compound, symmetry, system, method, ΔE_sub [eV]
Mo5Si3, C2/c, "Cu substituting for Si (next to 8 Mo and 2 Si), 1 in 12", r2SCAN+rVV10, 1.15